First-principles data

Q: What does transition-state theory with Eckart tunneling on PW6B95-D3(BJ)//ωB97X-D3(BJ) give for the vapour-phase ligand metathesis Ru(CH2CHCH2)2(1,5-C8H12) + AlCl3 → Ru(CH2CHCH2)Cl(1,5-C8H12) + Al(CH2CHCH2)Cl2 (cod: 1,5-cyclooctadiene) (remark: not checked against measurements; in ωB97M-V at 300 °C it's limited by the products' separation, so only an upper bound)?
A: The log10 of the bimolecular rate constant in cm³/(molecule·s) at 100 °C (high-pressure limit) is -23.1, the log10 of the bimolecular rate constant in cm³/(molecule·s) at 200 °C (high-pressure limit) is -19.7, the log10 of the bimolecular rate constant in cm³/(molecule·s) at 300 °C (high-pressure limit) is -17.4 and the log10 of the bimolecular rate constant in cm³/(molecule·s) at 400 °C (high-pressure limit) is -16.0.

Q: What does r2SCAN give for an O atom (bonded to 3 In and 1 Zn; 3.91 Å from the defect) at an O vacancy holding one H (charge -1; as H on metal; the missing O was bonded to 2 In and 2 Zn; nearest metals Zn at 1.7 Å, In at 1.9 Å, Zn at 2.2 Å, In at 2.4 Å and Zn at 3.3 Å) in amorphous In-Ga-Zn oxide (In:Ga:Zn = 3:1:1) (remark: such values missed their lab check; a learned potential made the glass; it may ionize in a larger cell; metals trap two of the electrons, and in HSE06 such forms are almost never as stable as charge +1)?
A: The C_Q (e²qQ/h) of ¹⁷O is -0.77 MHz and the electric field gradient asymmetry parameter is 0.46.

Q: What does HSE06 on r2SCAN geometries give for an O atom (bonded to 3 Ga; 2.87 Å from the defect) at an O vacancy holding one H (charge +1; as H on metal; the missing O was bonded to 3 Ga; nearest metals Ga at 1.6 Å, Ga at 2.0 Å, Ga at 3.0 Å, Ga at 3.1 Å and Zn at 3.3 Å) in amorphous gallium-zinc oxide (5:1 Ga:Zn) (remark: such values missed their lab check; a learned potential made the glass; includes a lasting rearrangement of the glass)?
A: The C_Q (e²qQ/h) of ¹⁷O is 6.13 MHz.

Q: What does PBEsol give for randomly distributed substitutional Rh on Ta sites in Ta (Im-3m) (3.0 defects per 100 lattice sites)?
A: The ρ is 17.1 g/cm^3 and the relative volume difference from the pristine crystal with the same number of sites (uncertain by 0.5 percentage points or more) is -0.8 %.

Task: estimate the ωB97X-D3(BJ) result for the gas-phase insertion Pt(CH3)2(cod) + SiHCl → Pt(SiHClCH3)(CH3)(cod) (cod: 1,5-cyclooctadiene).
Answer: Hirshfeld atomic charge q(Pt) in the product 0.24 e and Hirshfeld atomic charge q(Si) in the product 0.19 e

Task: estimate the rev-vdW-DF2//r2SCAN+rVV10 result for the reaction O-H* + O-Zn(OH)* → (O)2Zn* + H2O (condensation; following O-H* + ZnMe2 → O-ZnMe* + CH4 and then O-ZnMe* + H2O → O-Zn(OH)* + CH4; the grafted Zn is bonded to one O and one OH of the surface) on wurtzite-phase ZnO(0001) ALD starting surface with 5.6 bridging hydroxyls (OH) per nm² (surface cell area 1.08 nm²) (remark: not checked against measurements; may be largely strain; the polar slab has an unscreened field).
Answer: activation energy 1.02 eV, ΔE‡_rev (adsorbed products) -0.02 eV and overall activation energy, largest rise from any state to a later one, with desorption included 1.89 eV

Q: What does r2SCAN give for GaN (F-43m) (under uniaxial tension along [100], all other stress components relaxed) (remark: past the first instability in r2SCAN)?
A: The elastic strain energy per atom under a tensile strain of 35% is 889.3 meV/atom, the elastic strain energy per atom under a tensile strain of 37.5% is 1006.7 meV/atom, the elastic strain energy per atom under a tensile strain of 40% is 1127.0 meV/atom, the elastic strain energy per atom under a tensile strain of 42.5% is 1248.6 meV/atom, the elastic strain energy per atom under a tensile strain of 45% is 1369.6 meV/atom and the elastic strain energy per atom under a tensile strain of 47.5% is 1488.4 meV/atom.

Q: What does rev-vdW-DF2 give for an ordered monolayer of the phosphonic acid C18H39O3P (R-PO(OH)2 → RPO3* + H2, R = octadecyl) on bare Ru(0001) (remark: this kind of calculation missed its lab check)?
A: The coverage Γ of lowest E per molecule (tested at 3.17, 3.97 and 4.54) is 4.54 molecules/nm².

Q: What does rev-vdW-DF2 give for IrF6 on O/Ir(211) at an O precoverage of 7.3 atoms/nm² (1.09 nm² surface supercell) (remark: this method missed its lab check on clean surfaces; the layer rearranges into a higher form than its reference, and a lower one may exist)?
A: The energy of adsorption (negative = exothermic) is -1.58 eV.

Task: estimate the r2SCAN+rVV10 result for single Pb atom on freestanding 1H-MoTe2 monolayer with one Te vacancy in the top Te layer (adatom arriving from the upper side, at its relaxed position) (remark: this method missed its lab check).
Answer: atom height above the monolayer mid-plane 2.34 Å

Task: estimate the ωB97M-V//ωB97X-D3(BJ) result for the gas-phase oxidative addition WCp2 + CH4 → WH(CH3)Cp2 (remark: this method missed its lab check on transition metals' reaction enthalpies; strong spin-orbit coupling is left out).
Answer: reaction Gibbs energy ΔrG at 100 °C and 1 bar -14.0 kJ mol⁻¹, reaction Gibbs energy ΔrG at 200 °C and 1 bar 1.3 kJ mol⁻¹, reaction Gibbs energy ΔrG at 300 °C and 1 bar 16.3 kJ mol⁻¹ and reaction Gibbs energy ΔrG at 400 °C and 1 bar 31.0 kJ mol⁻¹

Task: estimate the r2SCAN result for Si-site Ru at the coherently matched interface of TiSi2(001) (C54 structure) with SiO2(0001) (α-quartz, O termination) (substituting on the most open Si site, one solute atom per 0.59 nm², matched at 1:1 surface cells, rotated by 0.1°, SiO2 strained by -2.9% and -3.4%, with a the shortest axis and c the longest) (remark: not checked against measurements; an idealized interface, with no sites tried inside the SiO2).
Answer: ΔE_seg from a substitutional site in bulk TiSi2 (negative = attractive) -1.22 eV

Task: estimate the rev-vdW-DF2 with HSE06 band edges result for a Li-for-Pb substitution (Li(Pb)) in clausthalite (PbSe) (Δμi = 0 for all elements, relative to the elemental phases) (remark: not checked against measurements).
Answer: formation energy with the Fermi level at midgap -0.91 eV and stable charge state q at midgap EF -1 e

Q: What does HSE06 give for Si on Zr's site next to Si on Zr's site in monoclinic ZrO2 (P21/c) (charge -1, spin 1/2, about C1 symmetry, nucleus: Zr with 7 O at 2.08 to 2.46 Å, with the most spin) (remark: not checked against measurements; this charge is never the stable one)?
A: The quadrupolar coupling constant of ⁹¹Zr is -32.1 MHz and the asymmetry parameter η is 0.53.

Q: What does r2SCAN+rVV10 + harmonic transition-state theory on rescaled r2SCAN geometries and vibrations give for S hopping between interstitial positions in MoSi2 (I4/mmm) (1 bar S2 atmosphere, fastest transport direction, lying in the (001) plane, ideal dilute solution assumed, compound formation excluded) (remark: not checked against measurements)?
A: The common logarithm of the permeability coefficient in atoms per metre per second at 100 °C is -75.6, the common logarithm of the permeability coefficient in atoms per metre per second at 400 °C is -34.3 and the common logarithm of the permeability coefficient in atoms per metre per second at 800 °C is -15.0.

Task: estimate the HSE06 ΔSCF on r2SCAN+rVV10 geometries result for a surface O atom (bonded to H and 3 Hf; donating an H bond to Cl; 1.2 Å below the adsorbate-free surface's top heavy atom) beside reacted WCl6 (split into Cl5W (on Hf and O) and Cl (on Hf)) on hydroxyl-covered monoclinic HfO2(-111) with OH densities of 2.3 nm⁻² (terminal) and 2.3 nm⁻² (bridging) (0.76 nm⁻² coverage) (remark: its lab check passed, but had no case like this; other products may be lower).
Answer: O 1s BE (vs. E_vac of the adsorbate-free surface, one-point calibration to experiment) 537.00 eV and ΔBE(O 1s) vs. the substrate peak 1.80 eV

Q: What does HISS give for a Si vacancy near the interface of HfO2/SiO2 on (110)-oriented Si (2.7 Å into the Si from interface 4, the lower (110) face of Si against SiO2, at a site bonded to 4 Si, Fermi level at the VBM of Si, against Si) (remark: one site in one model; a nearby site is lower; a lower state of another sort isn't counted; not converged with the cell's size; not checked against measurements)?
A: The E_f (q = +2) is 2.94 eV and the E_f (q = +1) is 2.99 eV.

Q: What does HSE06 on r2SCAN geometries give for the recoil ejection of H from the surface of Si0.5Ge0.5(100)-(2×1):H surface with one H bonded to each dimer atom (H bonded to 1 surface Si atom and 0.08 Å lower than the highest atom, initial velocity along the outward normal, 1.22 nm² supercell, T = 0 K) (remark: not checked against measurements)?
A: The rigid dissociation energy for loss of neutral H (no atoms relaxed) is 3.50 eV.

Q: What does HSE06 give for a Co-for-Hf substitution (Co(Hf)) in HfZrO4 (Pc) (polar orthorhombic phase, Hf and Zr in alternate (001) planes, charge +1, spin 1, about C1 symmetry, nucleus: Zr with 7 O at 2.08 to 2.29 Å, 3.63 Å from the atom with the most spin) (remark: not checked against measurements; a lower, rearranged state exists; the ground state is unsure)?
A: The quadrupolar coupling constant of ⁹¹Zr is 30.3 MHz and the asymmetry parameter η is 0.40.

Q: What does PBEsol on rescaled r2SCAN geometries give for cleavage on the (310) plane of Si (Fd-3m) (with a stepped cut in a cell of 10.18 × 10.18 Å at 115°) (remark: not checked against measurements; may be of another magnetic state)?
A: The work of cleavage into two relaxed surfaces with the energetically most favourable structure found at the r2SCAN level is 2.99 J/m2.

Q: What does r2SCAN+rVV10 give for tetragonal (P42/nmc) ZrO2 with Al on 6.25% of the cation sites and Cl on 3.12% of the anion sites (stress-free, one quasi-random Zr30Al2O62Cl2 cell) (remark: not checked against measurements)?
A: The mean high-frequency relative permittivity is 4.99.

Q: What does LAK ΔSCF on r2SCAN geometries give for a Ga atom (neighbours O at 1.93, 1.97, 1.98, 2.02 and 2.19 Å; H at 1.67 Å; nearest metal Ga at 2.81 Å; 1.67 Å from the defect) at interstitial H (charge -1; as H on metal; nearest metals Ga at 1.7 Å, Zn at 1.8 Å, Ga at 2.2 Å, Zn at 3.0 Å and Ga at 3.1 Å) in amorphous gallium-zinc oxide (2:1 Ga:Zn) (remark: not checked against measurements; a learned potential made the glass; usually not the lowest form at this charge; without the cell's charged background, about 0.2 eV higher per unit of positive charge)?
A: The Ga 2p core-level binding energy shift relative to the Ga average in the defect-free film is -0.98 eV.

Q: What does r2SCAN give for Al substituted for Ni at the Ta-terminated WC-type TaN(0001) // Pnma NiSi(010) coincidence interface (solute on the most open Ni site, one per 1.42 nm², 5:19 cell match, 7.4° rotation, TaN strain 3.5% and -3%) (remark: not checked against measurements; an idealized interface, with no sites tried inside the TaN)?
A: The ΔE_seg from a substitutional site in bulk NiSi (negative = attractive) is -1.85 eV.

Q: What does r2SCAN give for an In atom (bonded to 6 O; to 5 O without the defect; 3.80 Å from the defect) at interstitial H (charge +1; as a hydroxyl; nearest metals Zn at 2.3 Å, Zn at 2.4 Å, In at 2.7 Å, Zn at 2.9 Å and In at 2.9 Å) in amorphous indium-zinc oxide (2:1 In:Zn) (remark: such values missed their lab check, which had only other elements; a learned potential made the glass)?
A: The ¹¹⁵In C_Q is 257 MHz and the electric field gradient asymmetry parameter is 0.40.